DFT results

Crystal; Case; Theory; Remark; Result
bare (111) face of copper; "reaction C2F3O2* + H2O → CF3COOH + OH* at a full inhibitor layer of CF3COOH (bound by CF3COOH → C2O2F3* + ½ H2; 6.1 per nm²), 1.48 nm² cell, gas at 10 Pa"; transition-state theory on rev-vdW-DF2//r2SCAN+rVV10; "r2SCAN+rVV10 missed its lab check on layers' densities and losses; includes a rearrangement of the surface"; "Arrhenius activation energy of the reaction from the adsorbed state (250 °C) 0.69 eV; log10 of the rate constant of the reaction from the adsorbed state in s⁻¹ (250 °C) 6.5"
bare (0001) face of ruthenium; "reaction TiBr4 → TiBr4* (between the inhibitors) at a full inhibitor layer of (dimethylamino)trimethylsilane (bound by SiMe3(NMe2) → SiC5H14N* + ½ H2; 1.9 per nm²), 1.57 nm² cell, gas at 10 Pa"; transition-state theory on rev-vdW-DF2//r2SCAN+rVV10; "not checked against measurements; from a constrained structure, not a true saddle; the adsorbed precursor is ionized, so this holds only at about one per cell; the inhibitors move aside, over an unknown barrier; the top may be a constrained point on the way into the layer; with estimated vibrations"; "Arrhenius activation energy of the reaction from the adsorbed state (400 °C) 0.09 eV; log10 of the rate constant of the reaction from the adsorbed state in s⁻¹ (400 °C) 12.2; log10 of the forward rate per site in s⁻¹, ignoring the reverse reaction (400 °C) 3.1"
non-crystalline HfO2 with 6.7 surface OH groups per square nanometer; "reaction O-H* + HfCl4 → O-HfCl3* + HCl at a full inhibitor layer of CF3C2H4SH (bound by CF3C2H4SH + OH* → C3H4SF3* + H2O; 3.3 per nm²), less one molecule per cell,, 1.19 nm² cell, gas at 10 Pa"; transition-state theory on HSE06-D3(BJ)//r2SCAN+rVV10; "not checked against measurements; one patch of a glass that a learned potential made; with estimated vibrations"; "Arrhenius activation energy of the reaction from the adsorbed state (250 °C) 0.89 eV; log10 of the rate constant of the reaction from the adsorbed state in s⁻¹ (250 °C) 4.5; log10 of the reverse rate constant in s⁻¹ (250 °C) 11.2; Arrhenius activation energy of desorption of the gaseous product (250 °C) 0.16 eV; log10 of the rate constant of desorption of the gaseous product in s⁻¹ (250 °C) 12.7; log10 of the reaction probability per collision (250 °C) 0.0"
bare (110) face of tungsten; "reaction [C3H4F3S]* + MoCl5 → Cl* + [C3H4F3S]MoCl4* at a full inhibitor layer of CF3C2H4SH (bound by CF3C2H4SH → C3H4SF3* + ½ H2; 6.1 per nm²), less one molecule per cell,, 1.48 nm² cell, gas at 10 Pa"; transition-state theory on rev-vdW-DF2//r2SCAN+rVV10; "not checked against measurements; from a constrained structure, not a true saddle; the reference layer relaxed to a lower form; the top may be a constrained point on the way into the layer; with estimated vibrations"; "Arrhenius activation energy of the reaction from the adsorbed state (400 °C) 1.42 eV; log10 of the rate constant of the reaction from the adsorbed state in s⁻¹ (400 °C) 1.1; log10 of the reverse rate constant in s⁻¹ (400 °C) -16.2; log10 of the reaction probability per collision (400 °C) -13.6"
bare (110) face of molybdenum; "reaction [C6H13S]* + MoCl5 → Cl* + [C6H13S]MoCl4* at a full inhibitor layer of hexanethiol (bound by HexSH → C6H13S* + ½ H2; 5.9 per nm²), 1.54 nm² cell, gas at 10 Pa"; transition-state theory on rev-vdW-DF2//r2SCAN+rVV10; "not checked against measurements; each molecule is taken to wait as the bound ion; from a constrained structure, not a true saddle; the adsorbed precursor is ionized, so this holds only at about one per cell; the top may be a constrained point on the way into the layer; with estimated vibrations"; "Arrhenius activation energy of the reaction from the adsorbed state (400 °C) 2.78 eV; log10 of the rate constant of the reaction from the adsorbed state in s⁻¹ (400 °C) -8.7; log10 of the forward rate per site in s⁻¹, ignoring the reverse reaction (400 °C) -13.9"
hydroxylated monoclinic ZrO2(-111), with 4.5 bridging OH per nm², carrying the product of O-H* + Mo(MeCp)(CO)2(NO) → O-Mo(CO)2(NO)* + MeCpH; reaction Mo(CO)2(NO)* + H2 → Mo(CO)(NO)(H2)* + CO (with further changes of bonds, with the co-reactant's H-H bond parted), 1.33 nm² cell, gas at 10 Pa; transition-state theory on rev-vdW-DF2//r2SCAN+rVV10; "not checked against measurements; the reference surface relaxed to a lower form"; "Arrhenius activation energy of the reaction from the adsorbed state (250 °C) 1.02 eV; log10 of the rate constant of the reaction from the adsorbed state in s⁻¹ (250 °C) 0.3; log10 of the reverse rate constant in s⁻¹ (250 °C) 12.4; log10 of the reaction probability per collision (250 °C) -12.0"
β-Si3N4(0001) covered with Cl (6.0 nm⁻²) and NH (6.0 nm⁻²); reaction N-H* + RuCp2 → N-Ru(C5H5)* + CpH (RuCp2 = bis(cyclopentadienyl)ruthenium), 1.50 nm² cell, gas at 10 Pa; transition-state theory on optB88-vdW//r2SCAN+rVV10; "r2SCAN+rVV10 missed its lab check on sticking probabilities; a higher saddle may lie on the way"; "Arrhenius activation energy of the reaction from the adsorbed state (250 °C) 4.50 eV; log10 of the rate constant of the reaction from the adsorbed state in s⁻¹ (250 °C) -30.7; log10 of the reaction probability per collision (250 °C) -42.6"
amorphous WO3 with 4.1 OH per nm² (a model of tungsten's native oxide); reaction Ru(PhEt)(Et-chd) → Ru(PhEt)* + Et-chd (Ru(PhEt)(Et-chd) = (1-ethyl-1,4-cyclohexadiene)(ethylbenzene)ruthenium), 1.46 nm² cell, gas at 10 Pa; transition-state theory on HSE06-D3(BJ)//r2SCAN+rVV10; "r2SCAN+rVV10 missed its lab check on sticking probabilities; a lower path may exist; an electron probably moves on adsorption; an upper limit; crowded by its periodic images; from a constrained structure, not a true saddle; its electronic state is in doubt; one patch of a glass that a learned potential made; the adsorbed molecule is an ion; with estimated vibrations"; "Arrhenius activation energy of the reaction from the adsorbed state (250 °C) 1.22 eV; log10 of the rate constant of the reaction from the adsorbed state in s⁻¹ (250 °C) 0.6"
amorphous Al2O3 with 7.2 F per nm²; "reaction F* + HfCl4 → Cl* + HfFCl3 at a full inhibitor layer of (dimethylamino)trimethylsilane (bound by SiMe3(NMe2) → SiMe3(NMe2)*; 0.9 per nm²), 1.11 nm² cell, gas at 10 Pa"; transition-state theory on ωB97M-V//r2SCAN+rVV10; "not checked against measurements; from a constrained structure, not a true saddle; one patch of a glass that a learned potential made; the slab has a lower form; with estimated vibrations"; "Arrhenius activation energy of the reaction from the adsorbed state (250 °C) 0.66 eV; log10 of the rate constant of the reaction from the adsorbed state in s⁻¹ (250 °C) 6.8; log10 of the reverse rate constant in s⁻¹ (250 °C) 6.5; log10 of the reaction probability per collision (250 °C) 0.0"
Ge(100)-(2×1) with H-Ge-Ge-H surface dimers (one H per dimer atom); reaction Ge-H* + MoF6 → Ge-F* + MoHF5, 1.28 nm² cell, gas at 10 Pa; transition-state theory on HSE06-D3(BJ)//r2SCAN+rVV10; "r2SCAN+rVV10 missed its lab check on sticking probabilities; a higher saddle may lie on the way; an electron probably moves on adsorption; its electronic state is in doubt; the path was followed in a higher electronic state"; "Arrhenius activation energy of the reaction from the adsorbed state (250 °C) 1.01 eV; log10 of the rate constant of the reaction from the adsorbed state in s⁻¹ (250 °C) 1.3"
clean TiN(100) surface; "reaction Ir(acac)3 → IrC5H7O2* + C5H7O2* + C5H7O2* (in which further bonds part too; Ir(acac)3 = tris(acetylacetonato)iridium), 1.78 nm² cell, gas at 10 Pa"; transition-state theory on r2SCAN+rVV10; "this method missed its lab check on sticking probabilities; a structure isn't fully relaxed; the adsorbed molecule has a nearly broken bond"; "Arrhenius activation energy of the reaction from the adsorbed state (250 °C) 0.28 eV; log10 of the prefactor of the reaction from the adsorbed state in s⁻¹ (250 °C) 14.0; log10 of the rate constant of the reaction from the adsorbed state in s⁻¹ (250 °C) 11.3"
bare tetragonal W2N(001), β-Mo2N-type; reaction MoCl5 → MoCl3* + Cl* + Cl* (in which further bonds part too), 1.46 nm² cell, gas at 10 Pa; transition-state theory on rev-vdW-DF2//r2SCAN+rVV10; "this method missed its lab check on sticking probabilities; its electronic state is in doubt; the slab has a lower form"; "Arrhenius activation energy of the reaction from the adsorbed state (250 °C) 0.38 eV; log10 of the rate constant of the reaction from the adsorbed state in s⁻¹ (250 °C) 9.3; log10 of the forward rate per site in s⁻¹, ignoring the reverse reaction (250 °C) 4.1"